Computed values

NiWO4 in P2/c (+3% biaxial strain in the (100) plane, other dimensions held) was studied in PBEsol+DMFT (remark: not the ground state), where its largest lasting moment of a d shell in the paramagnet equals 1.880 μB and its largest instantaneous moment of a d shell equals 1.915 μB.
VIr in I4₁/amd, no. 141 was studied in PBEsol+DMFT, where its largest lasting moment of a d shell in the paramagnet equals 0.285 μB, its largest instantaneous moment of a d shell equals 1.854 μB and its mass enhancement of the quasiparticles equals 1.277.